Simulation summary

Task: estimate the DFT-HSE06 result for Ba5Zn6 [No. 187].
Answer: atomic volume 32.3 Å^3/atom

Q: What does rev-vdW-DF2 give for ordered In0.25Ga0.75Te0.5Se0.5 [No. 8] (uniaxially strained by -3% along [010])?
A: The atomic volume is 28.7 Å^3/atom.

Task: estimate the PET-OMat-S (machine-learned potential) result for TaNi3Si2 [C2/m].
Answer: atomic volume 12.6 Å^3/atom

Q: What does DFT-r2SCAN give for Sc6MnAs2 [P-62m]?
A: The atomic volume is 19.9 Å^3/atom.